{"compound": "Y4AuN3", "space_group": "R-3m, No. 166", "method": "PBEsol", "modulus of rigidity [GPa]": 76, "Young's modulus [GPa]": 192}
{"compound": "CuPdO2", "space_group": "P4_2/mmc, No. 131", "method": "r²SCAN+U", "modulus of rigidity [GPa]": 40, "Young's modulus [GPa]": 112}
{"compound": "CaThV2O8", "space_group": "I-4, No. 82", "method": "r²SCAN+U", "modulus of rigidity [GPa]": 53, "Young's modulus [GPa]": 139}
{"compound": "CsMg6Al5Te14", "space_group": "P1, No. 1", "method": "r²SCAN", "modulus of rigidity [GPa]": 13, "Young's modulus [GPa]": 34}